DFT results

Calculations on In2NSb in #156 with PBEsol+SOC (remark: doubtful) yield a density of states within about 0.4 eV of the Fermi level of 0.380 states/eV per atom.
With PET-OMat-S (machine-learned potential), we obtain for Ba4N2HI in R-3m a formation energy of -0.79 eV per atom.
With DFT (r2SCAN), we obtain for Sn5S3Te2 in C2/m a volume of 27.7 Å³ per atom.
Calculations on Ba5SrB2P2O6 in #187 with DFT (PBEsol) yield a mean electronic relative permittivity of 5.145, a long-wavelength refractive index (mean over directions) of 2.268 and a birefringence (extraordinary less ordinary index) of -0.048.
With DFT (PBEsol), we obtain for NbRhNi in I4mm a lowest optical phonon at the zone centre (negative if imaginary) of 173.2 cm⁻¹.
With hybrid DFT (HSE06), we obtain for Ti4NbCo in #123 a density of states within about 0.4 eV of the Fermi level of 0.761 states/eV per atom, a spin polarisation near the Fermi level of -3.97 % and a largest spin moment on one atom of 1.674 μB.
Calculations on BaHfAs2O8 in #12 (lattice parameters set to BaTiAs2O8 values) with HLE17 yield a calculated band gap of 4.47 eV.
Calculations on Mg2Sc2Ni in #139 (biaxially strained by -1% in the (001) plane) with hybrid DFT (HSE06) yield a volume of 20.3 Å³ per atom.
With SCAN+rVV10, we obtain for CrRh2 in P63/mmc a formation energy of -0.03 eV per atom.
Calculations on Y2NBi in #129 (biaxially strained by +2% in the (110) plane) with DFT (PBEsol) yield a density of states within about 0.2 eV of the Fermi level of 0.100 states/eV per atom, an energy relative to the unstrained cell of 9.950 meV/atom and a mean in-plane stress, positive in tension of 3.366 GPa.
With mTASK, we obtain for Pb5Hg2S6Se in #44 a hole mass (harmonic mean over directions) of 1.001 m_e.
Calculations on SrAgSi in #194 with DFT (r2SCAN) (remark: without LO-TO splitting) yield a highest zone-center phonon of 281 cm⁻¹.
With r²SCAN+SOC, we obtain for CsHTe3 in #4 a hole mass (harmonic mean over directions) of 0.942 m_e.
With DFT (LDA), we obtain for WRh4 in #139 a volume of 13.7 Å³ per atom.
With DFT (PBEsol), we obtain for In4AsBi3 in P-43m a longitudinal speed of sound in a polycrystal of 2.961 km/s, a transverse speed of sound in a polycrystal of 1.497 km/s and an elastic Debye temperature of 152.3 K.
Calculations on Y3CoZn2 in #123 with DFT (LDA) (remark: doubtful: it includes the strain energy of another functional's geometry) yield a formation energy of -0.28 eV per atom.
With evGW@r²SCAN, we obtain for InGa3P3As in #160 (biaxially strained by -1.5% in the (0001) plane) a calculated smallest direct gap of 1.417 eV.
Calculations on CaAlSnH in P3m1 with DFT (PBEsol) (remark: doubtful: two programs disagree under PBEsol) yield a hole mass (harmonic mean over directions) of 0.158 m_e.
Calculations on Ta2Os in #164 with hybrid DFT (HSE06) yield a formation energy of -0.44 eV per atom.
With DFT (r2SCAN), we obtain for Cd2SeTe in #166 a density of states within about 0.2 eV of the Fermi level of 0.233 states/eV per atom.
With hybrid DFT (HSE06), we obtain for AlInGaBAs4 in Pm (remark: without LO-TO splitting) a highest zone-center phonon of 584 cm⁻¹.
With GLLB-SC, we obtain for BaSn3Te4 in #65 a hole mass (harmonic mean over directions) of 0.090 m_e.
Calculations on HfPtPd2 in #139 with MACE-MPA-0 (machine-learned potential) (remark: without LO-TO splitting) yield a highest zone-center phonon of 168 cm⁻¹.
Calculations on HfS2 (hafnium disulfide) in #227 with DFT (LDA) yield a volume of 21.2 Å³ per atom.